Computed values

According to r2SCAN, the neutral Si_Al defect in CaIrAl4Si2 (space group P4/mmm) (32-atom supercell, referenced to the pure elements) has an E_f of 0.73 eV.
According to BEEF-vdW, a neutral Si vacancy in Hf6Si2P (space group P31m) (54-atom cell, from the pure elements) (remark: doubtful: it includes the strain energy of another functional's geometry) has an E_f of 3.79 eV.
At the PBEsol level, the neutral Bi_Br defect in a sheet of BiSeBr (36-atom supercell, referenced to the pure elements) shows an E_f of 3.03 eV.
At the HSE06 level, the neutral V_Zr defect in ScZrSi (space group P4/nmm) (24-atom supercell, referenced to the pure elements) (remark: doubtful: it includes the strain energy of another functional's geometry) shows an E_f of 1.86 eV.
According to r2SCAN, a neutral Y vacancy in YMo2Si2C (space group P4/mmm) (48-atom cell, from the pure elements) has an E_f of 4.66 eV.
According to PET-OMAD-S (machine-learned potential), a neutral Ba vacancy (site 2 of 2) in Ba3Zn4Ge2 (space group C2/m) (27-atom cell, from the pure elements) has an E_f of 2.62 eV.
At the BLYP level, a neutral Rb vacancy in RbMgBi (space group P4/nmm) (24-atom cell, from the pure elements) (remark: doubtful: it includes the strain energy of another functional's geometry) shows an E_f of 1.11 eV.
According to r2SCAN, a neutral Hf-on-Ti antisite (next to 6 N) in Hf2Ti2CN3 (space group R3m) (32-atom cell, from the pure elements) has an E_f of -0.16 eV.
At the LDA level, the neutral V_Hg defect in CdHg2S3 (space group I-4m2) (30-atom supercell, referenced to the pure elements) (remark: doubtful: it includes the strain energy of another functional's geometry) shows an E_f of 2.97 eV.
According to r2SCAN, the neutral V_N defect (5-fold site) in Hf4N5 (space group I4/m) (36-atom supercell, N-rich conditions) (remark: doubtful) has an E_f of 3.98 eV.
At the PBEsol level, a neutral H vacancy in CsB3H3 (space group Fm-3m) (28-atom cell, from the pure elements) shows an E_f of 2.34 eV.
At the TM level, a neutral O vacancy in Sr6Sn2O (space group P21/c) (36-atom cell, from the pure elements) (remark: doubtful: it includes the strain energy of another functional's geometry) shows an E_f of 6.16 eV.
At the r2SCAN level, a neutral Ni-on-Hf antisite (14-fold site) in Hf6NiTe2 (space group P31m) (27-atom cell, from the pure elements) shows an E_f of 1.09 eV.
At the PBEsol level, the neutral V_Se defect in a sheet of In2S2Se (35-atom supercell, referenced to the pure elements) shows an E_f of 1.41 eV.
At the PBEsol level, the neutral V_Se defect (site 2 of 4) in Cd2ZnSSe2 (space group P3m1) (36-atom supercell, referenced to the pure elements) shows an E_f of 2.30 eV.
At the PBEsol level, the neutral V_Al defect (site 1 of 2) in ordered AlTa0.5Nb0.5O4 (space group Cm) (36-atom supercell, referenced to the pure elements) shows an E_f of 13.13 eV.
At the PBEsol level, the neutral Ga_Pd defect in Y2Pt3PdGa2 (space group P3m1) (32-atom supercell, referenced to the pure elements) shows an E_f of 0.47 eV.
At the PET-OMAD-S (machine-learned potential) level, the neutral V_N defect (site 4 of 4) in Hf4CN3 (space group C2/m) (48-atom supercell, referenced to the pure elements) shows an E_f of 3.29 eV.
At the HSE06 level, the neutral V_Ca defect in CaGaI3 (space group C2/m) (30-atom supercell, referenced to the pure elements) (remark: doubtful: it includes the strain energy of another functional's geometry) shows an E_f of 4.71 eV.
According to mBEEF, the neutral V_Te defect (site 3 of 4) in Cd5ZnS2Te4 (space group P3m1) (48-atom supercell, referenced to the pure elements) (remark: doubtful: it includes the strain energy of another functional's geometry) has an E_f of 2.52 eV.
At the MACE-MPA-0 (machine-learned potential) level, the neutral V_Se defect in ordered CdS0.25Se0.5Te0.25 (space group Amm2) (32-atom supercell, referenced to the pure elements) shows an E_f of 2.27 eV.
At the LDA level, the neutral V_Mo defect in ordered Mg0.5Zn0.5MoN2 (space group P-3m1) (32-atom supercell, referenced to the pure elements) (remark: doubtful: it includes the strain energy of another functional's geometry) shows an E_f of 7.07 eV.
According to r2SCAN, the neutral V_Mg defect in Mg3Y3Au2Al (space group P-62m) (27-atom supercell, referenced to the pure elements) (remark: doubtful) has an E_f of 0.48 eV.
At the PET-OMat-S (machine-learned potential) level, the neutral Mo_W defect (next to 12 Co, 1 Mo and 3 W) in NbW2MoCo8 (space group P3m1) (36-atom supercell, referenced to the pure elements) shows an E_f of -0.02 eV.
At the PET-OMat-S (machine-learned potential) level, the neutral V_Ir defect in SrHfIr2Al (space group I-4m2) (25-atom supercell, referenced to the pure elements) shows an E_f of 2.72 eV.
According to PBEsol, the neutral V_Ga defect (4-fold site) in ZnGa2O4 (space group Imma) (28-atom supercell, referenced to the pure elements) has an E_f of 8.36 eV.
At the optB88-vdW level, a neutral S-on-W antisite (site 2 of 3) in W3MoS2Te6 (space group Pmm2) (48-atom cell, from the pure elements) (remark: doubtful: it includes the strain energy of another functional's geometry) shows an E_f of 3.50 eV.
According to HSE06, the neutral Zn_In defect in ZrRhZnIn (space group F-43m) (32-atom supercell, referenced to the pure elements) (remark: doubtful: it includes the strain energy of another functional's geometry) has an E_f of 0.49 eV.
At the PBEsol level, a neutral Y interstitial in rock-salt YP (space group Fm-3m) (32-atom cell, Y-rich) shows an E_f of 3.84 eV.
At the BEEF-vdW level, a neutral Al vacancy in CuGa4Al (space group I4/mcm) (24-atom cell, from the pure elements) (remark: doubtful: it includes the strain energy of another functional's geometry) shows an E_f of -0.33 eV.
According to r²SCAN+rVV10, the neutral V_Si defect (site 1 of 7) in ordered Si0.5Ge0.5 (space group P1) (28-atom supercell, Ge-rich conditions) (remark: doubtful: it includes the strain energy of another functional's geometry) has an E_f of 3.17 eV.
At the r2SCAN level, the neutral C_i defect in SrGaSi (space group I41md) (30-atom supercell, referenced to the pure elements) shows an E_f of 1.70 eV.